Simulation summary

Compound & Symmetry & Functional & Magnetic moment [μB per atom] \\
\hline
NpCrCaO6 & P-31c & r2SCAN+U & 0.3 \\